First-principles data

At the r2SCAN level, ordered Ba₀.₅Sr₀.₅Pb (space group #6) (remark: doubtful: it includes the strain energy of another functional's geometry) shows an enthalpy of mixing ΔH_mix from the Cmcm end members BaPb and SrPb of 6.553 meV/atom.